Simulation summary

formula; system; theory; remark; initial-state O 1s core-level binding energy shift relative to the O average in the defect-free film [eV]; initial-state chemical shift of the O 1s XPS binding energy from the same atom's defect-free value [eV]
amorphous Ga-Zn oxide (Ga:Zn = 2:1); "O atom (bonded to 2 Ga and 1 Zn; 2.91 Å from the defect) (the lower in shift of 2 such) at an O vacancy with two H 3.4 and 5.8 Å away (charge +2; as one H on metal and a hydroxyl; the missing O was bonded to 2 Ga and 1 Zn; the metals nearest to the vacant site are Ga at 1.7 Å, Ga at 2.0 Å, Zn at 2.2 Å, Ga at 3.3 Å and Zn at 3.4 Å)"; r2SCAN; "not checked against measurements; a learned potential made the glass; includes a lasting rearrangement of the glass; without the cell's charged background, about 0.2 eV higher per unit of positive charge; with the core hole its sign may differ"; -0.09; 0.06
amorphous InGaO_x (In/Ga = 3/1); "O atom (bonded to 2 In and 1 Ga; 3.62 Å from the defect) at interstitial H (charge +1; as a hydroxyl; nearest metals In at 2.7 Å, In at 2.7 Å, In at 2.8 Å, Ga at 3.1 Å and In at 3.5 Å)"; r2SCAN; "not checked against measurements; a learned potential made the glass; without the cell's charged background, about 0.2 eV higher per unit of positive charge; with the core hole its sign may differ"; 0.08; 0.04
amorphous In-Ga-Zn-O (In:Ga:Zn = 3:2:1); "O atom (bonded to 2 In and 1 Ga; 3.23 Å from the defect) at interstitial H (charge +1; as a hydroxyl; nearest metals In at 2.5 Å, Zn at 2.5 Å, Zn at 2.8 Å, In at 2.9 Å and In at 3.0 Å)"; r2SCAN; "not checked against measurements; a learned potential made the glass; without the cell's charged background, about 0.2 eV higher per unit of positive charge; with the core hole its sign may differ"; 0.11; 0.02
amorphous In-Ga-Zn-O (In:Ga:Zn = 10:1:1); "O atom (bonded to 2 In and 1 Ga; to 3 In and 1 Ga without the defect; 3.10 Å from the defect) at interstitial H (charge -1; as H on metal; nearest metals In at 1.8 Å, In at 2.8 Å, Zn at 2.9 Å, Ga at 3.2 Å and In at 3.2 Å)"; r2SCAN; "not checked against measurements; a learned potential made the glass; usually not the lowest form at this charge; includes a lasting rearrangement of the glass; without the cell's charged background, about 0.2 eV higher per unit of positive charge; with the core hole its sign may differ"; 0.20; 0.25
amorphous InZnO_x (In/Zn = 1/1); "O atom (bonded to 2 In and 2 Zn; 3.59 Å from the defect) at an O vacancy (charge +2; the missing O was bonded to 2 In and 2 Zn; nearest metals Zn at 2.1 Å, Zn at 2.2 Å, In at 2.3 Å, In at 2.8 Å and In at 3.3 Å)"; r2SCAN; "not checked against measurements; a learned potential made the glass; without the cell's charged background, about 0.2 eV higher per unit of positive charge; with the core hole its sign may differ"; -0.11; 0.09
amorphous InGaO_x (In/Ga = 1/2); "O atom (bonded to 3 Ga; 3.49 Å from the defect) at an O vacancy (charge +2; the missing O was bonded to 2 Ga; nearest metals Ga at 1.9 Å, Ga at 2.7 Å, Ga at 2.8 Å, In at 2.8 Å and Ga at 3.1 Å)"; r2SCAN; "not checked against measurements; a learned potential made the glass; without the cell's charged background, about 0.2 eV higher per unit of positive charge; with the core hole its sign may differ"; 0.18; -0.06
amorphous GaZnO_x (Ga/Zn = 1/5); "O atom (bonded to 1 Ga and 2 Zn; 2.80 Å from the defect) at an O vacancy holding two H (charge 0; as two H on metals; the missing O was bonded to 1 Ga and 3 Zn; nearest metals Ga at 1.8 Å, Zn at 2.0 Å, Zn at 2.7 Å, Zn at 2.8 Å and Zn at 3.1 Å)"; r2SCAN; "not checked against measurements; a learned potential made the glass; with the core hole its sign may differ"; -0.10; 0.10
amorphous In-Ga-Zn-O (In:Ga:Zn = 1:1:4); "O atom (bonded to 1 In, 1 Ga and 1 Zn; to 1 In, 1 Ga and 2 Zn without the defect; 3.85 Å from the defect) at interstitial H (charge +1; as a hydroxyl; nearest metals Zn at 2.4 Å, Ga at 2.4 Å, Zn at 2.6 Å, In at 2.7 Å and Ga at 2.8 Å)"; r2SCAN; "not checked against measurements; a learned potential made the glass; includes a lasting rearrangement of the glass; without the cell's charged background, about 0.2 eV higher per unit of positive charge; with the core hole its sign may differ"; -0.20; -0.28
amorphous GaZnO_x (Ga/Zn = 1/1); "O atom (bonded to 2 Ga and 1 Zn; 2.74 Å from the defect) at interstitial H (charge -1; as H on metal; nearest metals Zn at 1.6 Å, Zn at 1.7 Å, Ga at 2.8 Å, Ga at 3.3 Å and Zn at 3.4 Å)"; r2SCAN; "not checked against measurements; a learned potential made the glass; usually not the lowest form at this charge; includes a lasting rearrangement of the glass; without the cell's charged background, about 0.2 eV higher per unit of positive charge; with the core hole its sign may differ"; -0.72; -0.55
a-InGaZnO4 (low density, 4.75 g/cc); "O atom (bonded to 1 In, 1 Ga and 1 Zn; 3.38 Å from the defect) at interstitial H (charge -1; as a hydroxyl; nearest metals In at 2.5 Å, Zn at 2.7 Å, Zn at 2.7 Å, In at 3.6 Å and Ga at 3.6 Å)"; r2SCAN; "not checked against measurements; a learned potential made the glass; metals trap two of the electrons, and in HSE06 such forms are almost never as stable as charge +1; without the cell's charged background, about 0.2 eV higher per unit of positive charge; with the core hole its sign may differ"; 0.55; -0.07
amorphous In-Ga-Zn-O (In:Ga:Zn = 4:1:1); "O atom (bonded to 4 In; 2.88 Å from the defect) at an O vacancy (charge +2; the missing O was bonded to 4 In; nearest metals In at 2.0 Å, In at 2.6 Å, In at 2.6 Å, In at 2.7 Å and In at 3.6 Å)"; r2SCAN; "not checked against measurements; a learned potential made the glass; includes a lasting rearrangement of the glass; without the cell's charged background, about 0.2 eV higher per unit of positive charge; with the core hole its sign may differ"; 0.48; 0.27
amorphous InGaO_x (In/Ga = 1/5); "O atom (bonded to 1 In and 2 Ga; 3.53 Å from the defect) at interstitial H (charge -1; as a hydroxyl; nearest metals Ga at 2.3 Å, Ga at 2.7 Å, Ga at 2.7 Å, Ga at 2.7 Å and In at 2.8 Å)"; r2SCAN; "not checked against measurements; a learned potential made the glass; metals trap two of the electrons, and in HSE06 such forms are almost never as stable as charge +1; includes a lasting rearrangement of the glass; without the cell's charged background, about 0.2 eV higher per unit of positive charge; with the core hole its sign may differ"; 0.28; 0.09
amorphous In-Zn oxide (In:Zn = 5:1); "O atom (bonded to 2 In and 2 Zn; 3.51 Å from the defect) at interstitial H (charge -1; as H on metal; nearest metals Zn at 1.8 Å, In at 2.0 Å, In at 3.3 Å, In at 3.3 Å and In at 3.4 Å)"; r2SCAN; "not checked against measurements; a learned potential made the glass; usually not the lowest form at this charge; without the cell's charged background, about 0.2 eV higher per unit of positive charge; with the core hole its sign may differ"; -0.34; -0.12
amorphous In-Ga-Zn-O (In:Ga:Zn = 2:3:1); "O atom (bonded to 2 Ga and 1 Zn; 2.62 Å from the defect) at interstitial H (charge -1; as a hydroxyl; nearest metals Ga at 2.6 Å, Ga at 2.6 Å, Ga at 2.8 Å, Ga at 3.4 Å and Zn at 3.4 Å)"; r2SCAN; "not checked against measurements; a learned potential made the glass; it may ionize in a larger cell; metals trap two of the electrons, and in HSE06 such forms are almost never as stable as charge +1; without the cell's charged background, about 0.2 eV higher per unit of positive charge; with the core hole its sign may differ"; -0.09; -0.28
amorphous In-Ga-Zn oxide (In:Ga:Zn = 5:1:6); "O atom (of a hydroxyl; neighbours Zn at 1.98 Å (which has 4 O), Zn at 2.00 Å (4 O), In at 2.20 Å (5 O); H at 1.007 Å; 1.01 Å from the defect) at interstitial H (charge +1; as a hydroxyl; nearest metals Zn at 2.4 Å, Zn at 2.4 Å, In at 2.6 Å, Ga at 2.7 Å and In at 2.9 Å)"; r2SCAN; "not checked against measurements; a learned potential made the glass; without the cell's charged background, about 0.2 eV higher per unit of positive charge; with the core hole its sign may differ"; 1.30; 1.73
amorphous GaZnO_x (Ga/Zn = 1/2); "O atom (bonded to 4 Zn; 2.46 Å from the defect) at an O vacancy (charge 0; the missing O was bonded to 1 Ga and 2 Zn; nearest metals Zn at 1.3 Å, Ga at 1.6 Å, Zn at 2.2 Å, Zn at 3.4 Å and Ga at 3.4 Å)"; r2SCAN; "not checked against measurements; a learned potential made the glass; with the core hole its sign may differ"; -0.38; 0.41
amorphous In-Ga-Zn-O (In:Ga:Zn = 1:3:2); "O atom (bonded to 1 In, 1 Ga and 2 Zn; 3.64 Å from the defect) at an O vacancy holding two H (charge +2; as one H on metal and a hydroxyl; the missing O was bonded to 2 Ga and 2 Zn; nearest metals Zn at 1.5 Å, Ga at 1.9 Å, Zn at 2.2 Å, Ga at 2.3 Å and Ga at 3.3 Å)"; r2SCAN; "not checked against measurements; a learned potential made the glass; without the cell's charged background, about 0.2 eV higher per unit of positive charge; with the core hole its sign may differ"; -0.09; 0.25
amorphous In-Ga-Zn oxide (In:Ga:Zn = 1:3:6); "O atom (bonded to 2 Ga and 2 Zn; 3.20 Å from the defect) at an O vacancy holding two H (charge 0; as two H on metals; the missing O was bonded to 4 Zn; nearest metals Zn at 1.8 Å, Zn at 2.1 Å, Zn at 2.4 Å, Zn at 2.8 Å and Ga at 3.4 Å)"; r2SCAN; "not checked against measurements; a learned potential made the glass; with the core hole its sign may differ"; 0.65; 0.29
amorphous InZnO_x (In/Zn = 2/1); "O atom (neighbours Zn at 1.83 Å (which has 3 O), Zn at 1.97 Å (5 O), In at 2.04 Å (4 O); 2.59 Å from the defect) at an O vacancy (charge +2; the missing O was bonded to 1 In and 3 Zn; nearest metals Zn at 1.9 Å, Zn at 2.3 Å, Zn at 2.4 Å, In at 2.5 Å and In at 3.3 Å)"; r2SCAN; "not checked against measurements; a learned potential made the glass; without the cell's charged background, about 0.2 eV higher per unit of positive charge; with the core hole its sign may differ"; 0.05; 0.81
amorphous In-Ga-Zn-O (In:Ga:Zn = 3:1:1); "O atom (neighbours Zn at 1.91 Å (which has 4 O), In at 2.08 Å (5 O), In at 2.15 Å (5 O); 2.53 Å from the defect) at interstitial H (charge -1; as H on metal; nearest metals In at 1.9 Å, In at 2.2 Å, Ga at 2.8 Å, Zn at 2.9 Å and In at 2.9 Å)"; r2SCAN; "not checked against measurements; a learned potential made the glass; usually not the lowest form at this charge; without the cell's charged background, about 0.2 eV higher per unit of positive charge; with the core hole its sign may differ"; -0.47; -0.80
amorphous InZnO_x (In/Zn = 1/5); "O atom (bonded to 1 In and 4 Zn; 3.63 Å from the defect) at an O vacancy holding one H (charge +1; as H on metal; the missing O was bonded to 2 In and 2 Zn; nearest metals Zn at 1.9 Å, In at 2.2 Å, In at 2.4 Å, Zn at 2.7 Å and Zn at 3.6 Å)"; r2SCAN; "not checked against measurements; a learned potential made the glass; without the cell's charged background, about 0.2 eV higher per unit of positive charge; with the core hole its sign may differ"; 0.06; 0.05
amorphous InGaO_x (In/Ga = 1/1); "O atom (bonded to 1 In and 2 Ga; 2.68 Å from the defect) at an O vacancy holding one H (charge -1; as H on metal; the missing O was bonded to 3 In and 1 Ga; nearest metals Ga at 1.9 Å, In at 2.4 Å, In at 2.6 Å, In at 2.7 Å and In at 3.1 Å)"; r2SCAN; "not checked against measurements; a learned potential made the glass; it may ionize in a larger cell; metals trap two of the electrons, and in HSE06 such forms are almost never as stable as charge +1; includes a lasting rearrangement of the glass; without the cell's charged background, about 0.2 eV higher per unit of positive charge; with the core hole its sign may differ"; -0.05; 0.01
amorphous In-Ga-Zn oxide (In:Ga:Zn = 2:1:3); "O atom (bonded to 1 In and 3 Zn; 1.58 Å from the defect) at an O vacancy with one H 3.7 Å away (charge +1; as H on metal; the missing O was bonded to 3 In and 2 Zn; the metals nearest to the vacant site are Zn at 2.2 Å, In at 2.2 Å, In at 2.3 Å, In at 2.5 Å and Zn at 2.5 Å)"; r2SCAN; "not checked against measurements; a learned potential made the glass; without the cell's charged background, about 0.2 eV higher per unit of positive charge; with the core hole its sign may differ"; -0.28; -0.34
amorphous In-Ga-Zn-O (In:Ga:Zn = 3:1:2); "O atom (bonded to 1 Ga and 3 Zn; 3.91 Å from the defect) at an O vacancy (charge 0; the missing O was bonded to 3 In; nearest metals In at 1.9 Å, In at 1.9 Å, In at 2.3 Å, Zn at 3.5 Å and Zn at 3.5 Å)"; r2SCAN; "not checked against measurements; a learned potential made the glass; with the core hole its sign may differ"; -0.30; -0.03
amorphous InGaO_x (In/Ga = 2/1); "O atom (bonded to 4 In; 3.12 Å from the defect) at an O vacancy holding one H (charge +1; as H on metal; the missing O was bonded to 2 In and 1 Ga; nearest metals In at 1.9 Å, Ga at 2.0 Å, In at 2.5 Å, In at 3.4 Å and In at 3.4 Å)"; r2SCAN; "not checked against measurements; a learned potential made the glass; without the cell's charged background, about 0.2 eV higher per unit of positive charge; with the core hole its sign may differ"; 0.53; 0.06
amorphous In-Zn oxide (In:Zn = 1:2); "O atom (bonded to 2 In and 2 Zn; 3.68 Å from the defect) at interstitial H (charge +1; as a hydroxyl; nearest metals Zn at 2.3 Å, Zn at 2.4 Å, In at 2.5 Å, Zn at 2.5 Å and Zn at 2.6 Å)"; r2SCAN; "not checked against measurements; a learned potential made the glass; without the cell's charged background, about 0.2 eV higher per unit of positive charge; with the core hole its sign may differ"; 0.08; 0.11
amorphous InZnO_x (In/Zn = 1/3); "O atom (bonded to 4 Zn; 3.93 Å from the defect) at interstitial H (charge +1; as a hydroxyl; nearest metals Zn at 2.4 Å, Zn at 2.5 Å, Zn at 2.7 Å, In at 2.8 Å and Zn at 3.0 Å)"; r2SCAN; "not checked against measurements; a learned potential made the glass; without the cell's charged background, about 0.2 eV higher per unit of positive charge; with the core hole its sign may differ"; 0.02; 0.02
amorphous GaZnO_x (Ga/Zn = 5/1); "O atom (bonded to 3 Ga; 2.60 Å from the defect) at interstitial H (charge -1; as H on metal; nearest metals Ga at 1.5 Å, Ga at 2.5 Å, Ga at 2.8 Å, Ga at 2.9 Å and Ga at 2.9 Å)"; r2SCAN; "not checked against measurements; a learned potential made the glass; usually not the lowest form at this charge; includes a lasting rearrangement of the glass; without the cell's charged background, about 0.2 eV higher per unit of positive charge; with the core hole its sign may differ"; 0.46; -0.15
amorphous In-Ga-Zn-O (In:Ga:Zn = 2:1:2); "O atom (neighbours Ga at 1.90 Å (which has 4 O), Zn at 2.02 Å (4 O), In at 2.13 Å (5 O), In at 2.32 Å (5 O); 1.67 Å from the defect) at an O vacancy (charge +2; the missing O was bonded to 2 In, 1 Ga and 1 Zn; nearest metals Ga at 1.6 Å, Zn at 2.1 Å, In at 2.6 Å, In at 2.8 Å and Zn at 3.4 Å)"; r2SCAN; "not checked against measurements; a learned potential made the glass; without the cell's charged background, about 0.2 eV higher per unit of positive charge; with the core hole its sign may differ"; 0.53; 0.89
a-Ga2O3; "O atom (bonded to 4 Ga; 3.04 Å from the defect) at interstitial H (charge +1; as a hydroxyl; nearest metals Ga at 2.4 Å, Ga at 2.5 Å, Ga at 2.5 Å, Ga at 2.6 Å and Ga at 3.0 Å)"; r2SCAN; "not checked against measurements; a learned potential made the glass; without the cell's charged background, about 0.2 eV higher per unit of positive charge; with the core hole its sign may differ"; 0.10; 0.26